[Cu(iPr-amd)]2/CH3CH2OH thermal ALD of Cu on Cu(111), doses: 10 Pa for 2 s then 100 Pa for 10 s, with 5 s purges, iPr-amd: N,N'-diisopropylacetamidinate by a mean-field microkinetic model on optB88-vdW//rev-vdW-DF2 (worse than guessing on published processes) (remark: this model missed its lab check; the precursor already loosens a ligand as it lands; the model has no sink for the precursor's carbon, so any that stays limits growth; unlimited, CVD-like growth from an endless supply of gas) -> net Cu growth per cycle at 100 °C 13 atoms/nm², net Cu growth per cycle at 200 °C 440 atoms/nm², net Cu growth per cycle at 300 °C 8400 atoms/nm²